DFT results

With PBEsol, we obtain for GaInCu4Zr10 (Cmmm) (pressure: 5 GPa) an electronic density of states near the Fermi level (within about 0.4 eV) of 0.809 states/eV per atom.